Calculated properties

Q: What does RPBE//rev-vdW-DF2 give for the reaction BH* → B* + H* on Ir(111) (remark: not checked against measurements)?
A: The ΔEr (each adsorbed species calculated separately) is 0.34 eV.

Task: estimate the DD-PBE0 on r²SCAN+rVV10 geometries result for a (110) superlattice of rock-salt MgO and BeO (4 and 2 cation planes in turn, stress-free, space group P21) (remark: not checked against measurements).
Answer: calculated band gap Eg 8.17 eV

Task: estimate the r2SCAN meta-GGA result for As substituting for O in alpha-Al2O3 (R-3c, no. 167) (in the q = +1 charge state) (remark: such values missed their lab check).
Answer: defect-induced change in the 1s binding energy of one oxygen atom 2.0 Å from the center of the defect (initial-state model, relative to the perfect crystal) 1.50 eV, defect-induced change in the 1s binding energy of one oxygen atom 2.6 Å from the center of the defect (initial-state model, relative to the perfect crystal) -0.79 eV, O 1s binding-energy shift from the defect-free crystal in the initial-state approximation (average of 2 atoms 2.7 Å from the defect center) 0.27 eV, defect-induced change in the 1s binding energy of one oxygen atom 2.8 Å from the center of the defect (initial-state model, relative to the perfect crystal) 0.55 eV, defect-induced change in the 1s binding energy of one oxygen atom 2.9 Å from the center of the defect (initial-state model, relative to the perfect crystal) 0.38 eV and initial-state O 1s core-level binding-energy shift relative to the perfect crystal, averaged over 2 atoms 3.0 Å from the defect center (3rd highest value among 3 site types at that distance) 0.34 eV

Task: estimate the rev-vdW-DF2 result for the reaction CCHCHCHC* → CHCHCHC* + C* on Si-terminated C49-TiSi2(021) (axes a < c < b) (remark: not checked against measurements).
Answer: ΔEr (each adsorbed species calculated separately) -0.29 eV

Task: estimate the r²SCAN+rVV10//rev-vdW-DF2 result for a layer of adsorbed NH on Mo/Si-terminated tetragonal MoSi2(110) (simulation cell of 1.25 nm² in the surface plane) (remark: not checked against measurements; the surface itself rearranges; may be too high, as it was run without spin).
Answer: average formation energy per adsorbate at a coverage of 11.2 nm⁻², relative to gas-phase NH3 and H2 -0.10 eV

Q: What does RPA@PBEsol//r²SCAN+rVV10 give for AlMe2Cl adsorbed on α-cristobalite SiO2(101) with 4.9 Si-CH3 per nm² (0.61 intact molecules per nm²) (remark: not checked against measurements; counts from the monomer, though the vapour can be largely dimers)?
A: The E_ads (negative for stable adsorption) is -0.20 eV.

Task: estimate the PBEsol (partly with r²SCAN force constants) + T-matrix and Boltzmann transport result for Ge on Mg's site in MgO (Fm-3m) (charge +2, no free-carrier scattering, 1e20 defects/cm³) (remark: the same calculation in r2SCAN missed its lab check on dopants that give free carriers; the defect's scattering is probably a little low).
Answer: lattice thermal conductivity (LTC) at T = 200 K 61.5 W/(m K), lattice thermal conductivity (LTC) at T = 400 K 32.1 W/(m K) and lattice thermal conductivity (LTC) at T = 600 K 21.2 W/(m K)

Q: What does r²SCAN-D4//ωB97X-D3(BJ) give for the gas-phase abstraction Mo(N(CH3)2)4 + OH → Mo(CH3NCH2)(N(CH3)2)3 + H2O (remark: the same calculation in ωB97M-V missed its lab check on transition metals' reaction enthalpies)?
A: The reaction enthalpy ΔHr (298 K) is -211.0 kJ mol⁻¹.

Task: estimate the optB88-vdW//r²SCAN+rVV10 result for the reaction MoCl5 → MoCl4* + Cl* at a full inhibitor layer of acetone (bound by acetone → C3H5O* + ½ H2; 4.6 per nm²), less one molecule per cell, on Mo(110) (clean surface) (lateral cell area: 1.54 nm²) (remark: not checked against measurements; other bonds change too; the inhibitors move aside, over an unknown barrier).
Answer: ΔE_rxn (separated reactants → adsorbed products) -3.91 eV

Q: What does r2SCAN meta-GGA give for Cl substituting for Si at the coincidence interface of B20 CoSi(001) with Ta-terminated WC-type TaN(0001) (substituting on the most open Si site, one solute atom per 1.54 nm², matched at 8:21 surface cells, rotated by 0°, TaN strained by -0.5% and -1.5%) (remark: not checked against measurements; an idealized interface, with no sites tried inside the TaN; the host has moments that may be an artifact; the interface was relaxed in a higher electronic state)?
A: The solute binding energy relative to a substitutional site in bulk CoSi, negative if bound is -2.25 eV.

Task: estimate the rev-vdW-DF2 result for SiCl4 adsorbed on bare Al(111) (coverage 0.91 per nm², reacted: split into SiCl3 (on Al) and Cl (on Al), 1 Si-Cl bond opened) (remark: the same calculation in r2SCAN+rVV10 missed its lab check; other products may be lower).
Answer: ΔE_ads, reactive, from the gas phase (exothermic < 0) -1.24 eV

Q: What does HISS give for an O vacancy near the interface of m-HfO2(001) on a-SiO2 (0.2 Å into the monoclinic HfO2 from interface 1, total charge +1, reaction: H in the O vacancy → the vacancy + H on a nearby anion) (remark: one path at one site in one model; a route with other bond changes is lower; an end point may not be fully relaxed; not checked against measurements)?
A: The barrier height for the reverse reaction is 0.72 eV.

Q: What does optB88-vdW//r²SCAN+rVV10 give for the reaction O-H* + HfCp(NMe2)3 → O-Hf(C5H5)(NMe2)2* + HNMe2 (HfCp(NMe2)3 = (cyclopentadienyl)tris(dimethylamido)hafnium) at a full inhibitor layer of acetylacetone (enol) (bound by Hacac + OH* → C5H7O2* + H2O; 3.3 per nm²) on a-HfO2 (6.7 OH/nm²) (lateral cell area: 1.19 nm²) (remark: not checked against measurements; a surface atom is drawn up, over an unknown barrier; one patch of a glass that a learned potential made)?
A: The ΔE_rxn (separated reactants → adsorbed products) is 0.16 eV and the energy of the separated products relative to the separated reactants is 0.39 eV.

Task: estimate the ωB97X-D3(BJ) result for the transition state of the gas-phase ligand exchange Cu(acac)2 + SiH2Cl2 → CuH(acac) + SiHCl2OC(CH3)(CHC(CH3)(O)) (doublet path; acac: acetylacetonate).
Answer: length of the Cu-O bond being cleaved 2.00 Å, Mayer bond order (MBO) of the Cu–O bond being broken 0.48, length of the Si-H bond being cleaved 1.58 Å, Mayer bond order (MBO) of the Si–H bond being broken 0.57, Cu···H separation in the nascent bond 1.68 Å and Cu–H Mayer bond order (forming bond) 0.40

Q: What does RPBE//rev-vdW-DF2 give for H transfer to the surface, SiH3OC(CH3)(CHC(CH3)(O))* → SiH2OC(CH3)(CHC(CH3)(O))* + H*, on Pt(111) (remark: not checked against measurements; a lower, chelated state may have been missed)?
A: The ΔEr (each adsorbed species calculated separately) is -1.69 eV.

Task: estimate the r2SCAN meta-GGA result for an O atom (bonded to 2 Ga and 1 Zn; to 1 In, 2 Ga and 1 Zn without the defect; 2.69 Å from the defect) at an O vacancy (charge +2; the missing O was bonded to 2 Ga and 1 Zn; nearest metals Zn at 2.0 Å, Ga at 2.2 Å, Ga at 2.3 Å, Ga at 2.5 Å and Ga at 3.3 Å) in a-InGaZnO (In:Ga:Zn = 2:1:1) (remark: such values missed their lab check; a learned potential made the glass).
Answer: nuclear quadrupole coupling constant C_Q of ¹⁷O -3.53 MHz and electric field gradient asymmetry parameter 0.68